Computed values

Calculations on the initial uptake of MoCl5 after the inhibitor 1,3-dimethylimidazol-2-ylidene (100 Pa; a full layer wherever it stays) on bare W(110) versus amorphous Si3N4 with 4.3 NH2 and 4.3 NH per nm² (precursor at 10 Pa) with transition-state theory on optB88-vdW//r²SCAN+rVV10 (no better than guessing on published processes) (remark: r2SCAN+rVV10 missed its lab check on sticking probabilities; first steps on ideal surfaces, not a film's selectivity; one patch of a glass that a learned potential made; the slab has a lower form; this approach missed its lab check on selectivity; uptake on Si3N4 may be too high; uptake on W(110) may be too high) yield a log10 of the uptake rate on W(110) over that on Si3N4 (250 °C) of 0.0, a log10 of the uptake rate on W(110) over that on Si3N4 (400 °C) of 0.0 and a log10 of the uptake rate on W(110) over that on Si3N4 (550 °C) of 0.0.